{"compound": "solid Zn(C9H16NO2)2 (C9H16NO2 has SMILES COCCCN=C(C)C=C(C)[O-])", "system": "P2/c phase, molecular solid, 2 formula units in each primitive cell", "method": "rev-vdW-DF2", "remark": "this method missed its lab check on differences between like compounds; probably too high, as the crystal has no thermal expansion or disorder; a very soft mode may overstate the entropy and pressure", "entropy of sublimation at 298 K and 1 bar [J/(mol K)]": 324}
{"compound": "the sublimation 1/2 In2(C7H17N2O)2(Me)4(s) → InC9H23N2O(g) (C7H17N2O has SMILES CN(C)CC([O-])CN(C)C)", "system": "molecular crystal, space group P-1, 1 formula unit per primitive cell, an ordered model of a disordered crystal", "method": "rev-vdW-DF2", "remark": "this method missed its lab check on differences between like compounds; probably too high, as the crystal has no thermal expansion or disorder; a very soft mode may overstate the entropy and pressure", "entropy of sublimation at 298 K and 1 bar [J/(mol K)]": 242}
{"compound": "solid In(py)Br3", "system": "molecular crystal, space group Pbca, Z = 8", "method": "rev-vdW-DF2", "remark": "this method missed its lab check on differences between like compounds; probably too high, as the crystal has no thermal expansion or disorder; the crystal's structure is less sure, from a coarse mesh; a very soft mode may overstate the entropy and pressure", "entropy of sublimation at 298 K and 1 bar [J/(mol K)]": 205}
{"compound": "solid W(C4H6)(CO)4 (C4H6 has SMILES C=CC=C)", "system": "molecular crystal, space group P-1, 2 formula units per primitive cell, hypothetical packing copied from the Cr analogue", "method": "rev-vdW-DF2", "remark": "this method missed its lab check on differences between like compounds; probably too high, as the crystal has no thermal expansion or disorder", "entropy of sublimation at 298 K and 1 bar [J/(mol K)]": 205}
{"compound": "solid W(C2HF2N)(CO)5 (C2HF2N has SMILES [C-]#[N+]C(F)F)", "system": "molecular crystal, space group P-1, Z = 2 in the primitive cell, hypothetical structure based on the Cr analogue", "method": "rev-vdW-DF2", "remark": "this method missed its lab check on differences between like compounds; probably too high, as the crystal has no thermal expansion or disorder; a very soft mode may overstate the entropy and pressure", "entropy of sublimation at 298 K and 1 bar [J/(mol K)]": 268}
{"compound": "solid Al(C5H7O3)3 (C5H7O3 has SMILES COC(=O)C=C(C)[O-])", "system": "P-1 phase, molecular solid, 2 formula units in each primitive cell", "method": "rev-vdW-DF2", "remark": "this method missed its lab check on differences between like compounds; probably too high, as the crystal has no thermal expansion or disorder; a very soft mode may overstate the entropy and pressure", "entropy of sublimation at 298 K and 1 bar [J/(mol K)]": 300}
{"compound": "solid C8H18Ge2 (SMILES [CH3][Ge]([CH3])([CH3])[C]#[C][Ge]([CH3])([CH3])[CH3])", "system": "molecular crystal, space group P21/c, Z = 2 in the primitive cell, hypothetical structure based on the Si analogue", "method": "rev-vdW-DF2", "remark": "this method missed its lab check on differences between like compounds; probably too high, as the crystal has no thermal expansion or disorder; a very soft mode may overstate the entropy and pressure", "entropy of sublimation at 298 K and 1 bar [J/(mol K)]": 217}
{"compound": "the sublimation Cu2(iPr-amd)2(s) → Cu2(iPr-amd)2(g)", "system": "molecular crystal, space group C2/c, 4 formula units per primitive cell", "method": "rev-vdW-DF2", "remark": "this method missed its lab check on differences between like compounds; probably too high, as the crystal has no thermal expansion or disorder; a very soft mode may overstate the entropy and pressure", "entropy of sublimation at 298 K and 1 bar [J/(mol K)]": 247}
{"compound": "bulk solid Mn(C₅H₅)(CO)₃", "system": "P21/c phase, molecular solid, 4 formula units in each primitive cell", "method": "rev-vdW-DF2", "remark": "this method missed its lab check on differences between like compounds; probably too high, as the crystal has no thermal expansion or disorder; a very soft mode may overstate the entropy and pressure", "entropy of sublimation at 298 K and 1 bar [J/(mol K)]": 190}
{"compound": "solid Ta(C2H6Te)Cl5 (C2H6Te has SMILES C[Te]C)", "system": "molecular crystal, space group Cmc21, 2 formula units per primitive cell", "method": "rev-vdW-DF2", "remark": "this method missed its lab check on differences between like compounds; probably too high, as the crystal has no thermal expansion or disorder", "entropy of sublimation at 298 K and 1 bar [J/(mol K)]": 206}
{"compound": "sublimation of solid Mo₄F₂₀ to gaseous Mo₄F₂₀", "system": "crystal of discrete molecules packed in C2/m, 1 f.u. in the primitive cell", "method": "rev-vdW-DF2", "remark": "this method missed its lab check on differences between like compounds; probably too high, as the crystal has no thermal expansion or disorder; the crystal's vibrations may need more k-points; a very soft mode may overstate the entropy and pressure", "entropy of sublimation at 298 K and 1 bar [J/(mol K)]": 275}
{"compound": "bulk solid AsF₅", "system": "P63/mmc phase, molecular solid, 2 formula units in each primitive cell", "method": "rev-vdW-DF2", "remark": "this method missed its lab check on differences between like compounds; probably too high, as the crystal has no thermal expansion or disorder", "entropy of sublimation at 298 K and 1 bar [J/(mol K)]": 140}
{"compound": "solid In(Me)3", "system": "molecular crystal, space group R3", "method": "rev-vdW-DF2", "remark": "this method missed its lab check on differences between like compounds; probably too high, as the crystal has no thermal expansion or disorder; a very soft mode may overstate the entropy and pressure", "entropy of sublimation at 298 K and 1 bar [J/(mol K)]": 180}